First-principles data

polar Pca2₁ phase of ZrO2 with 6.25 cat.% La and compensating vacancies on 1.56% of O sites, stress-free, single Zr30La2O63 special quasirandom structure, collective polarization reversal through the nonpolar tetragonal intermediate
functional: r2SCAN
remark: not checked against measurements
transition-state energy for polarization switching, relative to the initial polar state: 47.7 meV per formula unit
energy offset of the reversed-polarization state from the starting state, without dopant migration: 38.7 meV per formula unit
spontaneous polarization Ps (half the switched charge along c): 43.7 μC/cm²

polar orthorhombic (Pca21) ZrO2 with Y on 6.25% of the cation sites and F on 3.12% of the anion sites, stress-free, one quasi-random Zr30Y2O62F2 cell, uniform polarization reversal through the tetragonal structure
functional: HSE06 on r2SCAN+rVV10 geometries
remark: not checked against measurements
transition-state energy for polarization switching, relative to the initial polar state: 42.0 meV per formula unit

wurtzite-type AlN with scandium substituted on 25% of the cation sites, (0001) film under +3% biaxial strain, one quasirandom Al36Sc12N48 supercell, lowest of the unconstrained polarization-reversal paths found, 48 f.u. reversed
functional: PBEsol
remark: not checked against measurements
transition-state energy for polarization switching, relative to the initial polar state: 49.1 meV per formula unit

polar Pca2₁ phase of ZrO2 with 6.25 cat.% Ni and compensating vacancies on 3.12% of O sites, stress-free boundary conditions, one quasirandom Zr30Ni2O62 simulation cell, whole-cell polarization switching that swaps polar and spacer layers
functional: LDA
remark: not checked against measurements
transition-state energy for polarization switching, relative to the initial polar state: 26.5 meV per formula unit
energy offset of the reversed-polarization state from the starting state, without dopant migration: 23.0 meV per formula unit
spontaneous polarization Ps (half the switched charge along c): 43.9 μC/cm²

polar Pca2₁ phase of Hf0.5Zr0.5O2 with 12.5 cat.% Y and compensating vacancies on 3.12% of O sites, cell relaxed to zero stress, single Hf14Zr14Y4O62 SQS, lowest-energy polarization inversion path found with no imposed uniformity, 32 f.u.
functional: LDA
remark: not checked against measurements
transition-state energy for polarization switching, relative to the initial polar state: 67.9 meV per formula unit

polar orthorhombic (Pca21) HfO2 with Zr on 50% of the cation sites, stress-free, one quasi-random Hf16Zr16O64 cell, uniform polarization reversal through the tetragonal structure
functional: HSE06 on r2SCAN+rVV10 geometries
remark: not checked against measurements
transition-state energy for polarization switching, relative to the initial polar state: 59.4 meV per formula unit

wurtzite-type AlN with lanthanum substituted on 4.17% of the cation sites, zero external stress, single Al46La2N48 SQS cell, concerted ferroelectric switching via layered hexagonal geometry
functional: HSE06 on r2SCAN+rVV10 geometries
remark: not checked against measurements
transition-state energy for polarization switching, relative to the initial polar state: 262.3 meV per formula unit

wurtzite-type AlN with scandium substituted on 37.5% of the cation sites, zero external stress, single Al30Sc18N48 SQS cell, concerted ferroelectric switching via layered hexagonal geometry
functional: HSE06 on r2SCAN+rVV10 geometries
remark: not checked against measurements; probably an upper bound
transition-state energy for polarization switching, relative to the initial polar state: 62.3 meV per formula unit

Al-doped ferroelectric HfO2 (Pca21, 12.5% cation substitution, 3.12% of O sites vacant for charge compensation) with dopants filling adjacent (001) cation planes one after another, σ = 0, Hf28Al4O62 cell, lowest unconstrained +P → −P path found for 32 f.u.
functional: r2SCAN
remark: not checked against measurements
transition-state energy for polarization switching, relative to the initial polar state: 33.5 meV per formula unit

polar orthorhombic (Pca21) HfO2 with Nb on 3.12% of the cation sites and N on 1.56% of the anion sites, stress-free, single Hf31NbO63N special quasirandom structure, collective polarization reversal through the nonpolar tetragonal intermediate
functional: LDA
remark: not checked against measurements
transition-state energy for polarization switching, relative to the initial polar state: 75.7 meV per formula unit
energy offset of the reversed-polarization state from the starting state, without dopant migration: -1.5 meV per formula unit
spontaneous polarization Ps (half the switched charge along c): 56.8 μC/cm²

polar Pca2₁ ZrO2 with cation-site fractions of 6.25% Ga and 6.25% Nb, stress-free, single Zr28Ga2Nb2O64 special quasirandom structure, collective polarization reversal through the nonpolar tetragonal intermediate
functional: LDA
remark: not checked against measurements
transition-state energy for polarization switching, relative to the initial polar state: 22.9 meV per formula unit
energy offset of the reversed-polarization state from the starting state, without dopant migration: 3.1 meV per formula unit
spontaneous polarization Ps (half the switched charge along c): 52.6 μC/cm²

polar Pca2₁ phase of Hf0.5Zr0.5O2 with 12.5 cat.% Ga and compensating vacancies on 3.12% of O sites, stress-free, one Hf14Zr14Ga4O62 SQS, homogeneous ferroelectric reversal, oxygen shifting across the cation planes via the Pbcm phase
functional: r2SCAN
remark: not checked against measurements; includes an atom's hop to another site
transition-state energy for polarization switching, relative to the initial polar state: 152.9 meV per formula unit
energy offset of the reversed-polarization state from the starting state, without dopant migration: 17.0 meV per formula unit
spontaneous polarization Ps (half the switched charge along c): 77.3 μC/cm²

polar orthorhombic (Pca21) Hf0.5Zr0.5O2 with Mg on 3.12% of the cation sites and compensating vacancies on 1.56% of the O sites, (001) film at 0% biaxial strain, one quasi-random Zr16Hf15MgO63 cell, uniform polarization reversal with the polar and spacer layers swapping roles
functional: PBEsol
remark: not checked against measurements
transition-state energy for polarization switching, relative to the initial polar state: 47.6 meV per formula unit
energy offset of the reversed-polarization state from the starting state, without dopant migration: 18.0 meV per formula unit
spontaneous polarization Ps (half the switched charge along c): 50.7 μC/cm²

polar Pca2₁ phase of HfO2 with 3.12 cat.% Sr and compensating vacancies on 1.56% of O sites, Hf31SrO63 SQS (one configuration), (111) film strained biaxially by +2%, collective polarization reversal with role reversal of polar and spacer layers
functional: PBEsol
remark: not checked against measurements; another path to the same state is lower
transition-state energy for polarization switching, relative to the initial polar state: 65.0 meV per formula unit

wurtzite-type ZnO with magnesium substituted on 16.7% of the cation sites, biaxially strained (+3%) (0001) film, single Zn40Mg8O48 SQS, coherent polarization reversal through the layered hexagonal phase
functional: r2SCAN+rVV10
remark: not checked against measurements
transition-state energy for polarization switching, relative to the initial polar state: 82.6 meV per formula unit
energy offset of the reversed-polarization state from the starting state, without dopant migration: -0.1 meV per formula unit

ZrO2 (polar orthorhombic, Pca2_1) with La on 6.25% of cation sites and O-site vacancies of which 1.56% of O sites are compensating and 1.56% uncompensated, stress-free, single Zr30La2O62 special quasirandom structure, collective polarization reversal through the nonpolar tetragonal intermediate
functional: LDA
remark: not checked against measurements; an electronic state is unsure
transition-state energy for polarization switching, relative to the initial polar state: 44.0 meV per formula unit
energy offset of the reversed-polarization state from the starting state, without dopant migration: 42.0 meV per formula unit
spontaneous polarization Ps (half the switched charge along c): 43.8 μC/cm²

polar Pca2₁ phase of Hf0.5Zr0.5O2 with 6.25 cat.% Fe and compensating vacancies on 1.56% of O sites, stress-free, one Hf15Zr15Fe2O63 SQS, homogeneous ferroelectric reversal, oxygen shifting across the cation planes via the Pbcm phase
functional: PBEsol
remark: not checked against measurements
transition-state energy for polarization switching, relative to the initial polar state: 135.3 meV per formula unit
energy offset of the reversed-polarization state from the starting state, without dopant migration: 4.2 meV per formula unit
spontaneous polarization Ps (half the switched charge along c): 68.0 μC/cm²

polar orthorhombic (Pca21) HfO2 with Sc on 6.25% of the cation sites and compensating vacancies on 1.56% of the O sites, stress-free, one quasi-random Hf30Sc2O63 cell, uniform polarization reversal with oxygen crossing the cation planes, through Pbcm
functional: PBEsol
remark: not checked against measurements
transition-state energy for polarization switching, relative to the initial polar state: 166.0 meV per formula unit
energy offset of the reversed-polarization state from the starting state, without dopant migration: 1.8 meV per formula unit
spontaneous polarization Ps (half the switched charge along c): 67.2 μC/cm²

wurtzite GaN alloyed with Ca and Si at 4.17% and 4.17% of the cation sites, respectively, cell relaxed to zero stress, single Ga44Ca2Si2N48 SQS, lowest-energy polarization inversion path found with no imposed uniformity, 48 f.u.
functional: PBEsol
remark: not checked against measurements
transition-state energy for polarization switching, relative to the initial polar state: 103.7 meV per formula unit

polar Pca2₁ phase of Hf0.5Zr0.5O2 with 6.25 cat.% Al and compensating vacancies on 1.56% of O sites, (001) film under -3% biaxial strain, one quasirandom Hf15Zr15Al2O63 supercell, lowest of the unconstrained polarization-reversal paths found, 32 f.u. reversed
functional: HSE06 on r2SCAN+rVV10 geometries
remark: not checked against measurements
transition-state energy for polarization switching, relative to the initial polar state: 34.6 meV per formula unit

wurtzite-type AlN with boron substituted on 4.17% of the cation sites, zero external stress, single Al46B2N48 SQS cell, concerted ferroelectric switching via layered hexagonal geometry
functional: PBEsol
remark: not checked against measurements
transition-state energy for polarization switching, relative to the initial polar state: 224.5 meV per formula unit
energy offset of the reversed-polarization state from the starting state, without dopant migration: 0.0 meV per formula unit

wurtzite-type GaN with boron substituted on 4.17% of the cation sites, biaxially strained (-3%) (0001) film, single Ga46B2N48 SQS, coherent polarization reversal through the layered hexagonal phase
functional: PBEsol
remark: not checked against measurements
transition-state energy for polarization switching, relative to the initial polar state: 610.4 meV per formula unit
energy offset of the reversed-polarization state from the starting state, without dopant migration: 0.0 meV per formula unit

wurtzite AlN with Nd on 8.33% of the cation sites, stress-free, one quasi-random Al44Nd4N48 cell, lowest unconstrained path found for polarization reversal in 48 formula units
functional: HSE06 on r2SCAN+rVV10 geometries
remark: not checked against measurements
transition-state energy for polarization switching, relative to the initial polar state: 60.3 meV per formula unit

wurtzite GaN alloyed with Zn and Nb at 25% and 12.5% of the cation sites, respectively, zero external stress, single Ga30Zn12Nb6N48 SQS cell, concerted ferroelectric switching via layered hexagonal geometry
functional: r2SCAN+rVV10
remark: not checked against measurements
transition-state energy for polarization switching, relative to the initial polar state: 277.0 meV per formula unit
energy offset of the reversed-polarization state from the starting state, without dopant migration: -2.6 meV per formula unit
spontaneous polarization Ps (half the switched charge along c): 128.6 μC/cm²

wurtzite-type AlN with scandium substituted on 16.7% of the cation sites, biaxially strained (-1%) (0001) film, single Al40Sc8N48 SQS, coherent polarization reversal through the layered hexagonal phase
functional: HSE06 on r2SCAN+rVV10 geometries
remark: not checked against measurements
transition-state energy for polarization switching, relative to the initial polar state: 403.8 meV per formula unit

polar Pca2₁ phase of HfO2 with 3.12 cat.% Ca and compensating vacancies on 1.56% of O sites, Hf31CaO63 SQS (one configuration), (001) film strained biaxially by +1%, collective polarization reversal with role reversal of polar and spacer layers
functional: LDA
remark: not checked against measurements
transition-state energy for polarization switching, relative to the initial polar state: 38.8 meV per formula unit
energy offset of the reversed-polarization state from the starting state, without dopant migration: 16.8 meV per formula unit
spontaneous polarization Ps (half the switched charge along c): 50.2 μC/cm²

polar orthorhombic HfO2 (space group 29) with a cation-site Ti fraction of 25%, stress-free, single Hf24Ti8O64 special quasirandom structure, collective polarization reversal through the nonpolar tetragonal intermediate
functional: r2SCAN+rVV10
remark: not checked against measurements; the tetragonal structure is no minimum here, so the path may pass by others
transition-state energy for polarization switching, relative to the initial polar state: 51.4 meV per formula unit
energy offset of the reversed-polarization state from the starting state, without dopant migration: -7.5 meV per formula unit
spontaneous polarization Ps (half the switched charge along c): 53.2 μC/cm²

wurtzite-type AlN with gadolinium substituted on 33.3% of the cation sites, biaxially strained (-2%) (0001) film, single Al32Gd16N48 SQS, coherent polarization reversal through the layered hexagonal phase
functional: LDA
remark: not checked against measurements
transition-state energy for polarization switching, relative to the initial polar state: 465.0 meV per formula unit
energy offset of the reversed-polarization state from the starting state, without dopant migration: 4.5 meV per formula unit

polar orthorhombic (Pca21) HfO2 with 25% Zr on the cation sites, the dopants filling adjacent cation planes in turn, normal to the b axis, mechanically free Hf24Zr8O64 cell, single-domain switching, spacer layers turning polar and polar layers nonpolar
functional: r2SCAN+rVV10
remark: not checked against measurements; another path to the same state is lower
transition-state energy for polarization switching, relative to the initial polar state: 95.4 meV per formula unit

polar orthorhombic (Pca21) Hf0.5Zr0.5O2 with La on 6.25% of the cation sites and compensating vacancies on 1.56% of the O sites, (001) film at 0% biaxial strain, one quasi-random Hf15Zr15La2O63 cell, uniform polarization reversal through the tetragonal structure
functional: r2SCAN
remark: not checked against measurements; the tetragonal structure is distorted
transition-state energy for polarization switching, relative to the initial polar state: 54.4 meV per formula unit
energy offset of the reversed-polarization state from the starting state, without dopant migration: 41.0 meV per formula unit
spontaneous polarization Ps (half the switched charge along c): 44.9 μC/cm²

polar Pca2₁ phase of HfO2 with 12.5 cat.% Yb and compensating vacancies on 3.12% of O sites, cell relaxed to zero stress, single Hf28Yb4O62 SQS, lowest-energy polarization inversion path found with no imposed uniformity, 32 f.u.
functional: HSE06 on r2SCAN+rVV10 geometries
remark: not checked against measurements
transition-state energy for polarization switching, relative to the initial polar state: 31.8 meV per formula unit

polar orthorhombic HfO2 (space group 29) with a cation-site Ti fraction of 6.25%, stress-free, one Hf30Ti2O64 SQS, homogeneous ferroelectric reversal, oxygen shifting across the cation planes via the Pbcm phase
functional: r2SCAN+rVV10
remark: not checked against measurements
transition-state energy for polarization switching, relative to the initial polar state: 152.5 meV per formula unit
energy offset of the reversed-polarization state from the starting state, without dopant migration: 0.1 meV per formula unit
spontaneous polarization Ps (half the switched charge along c): 68.7 μC/cm²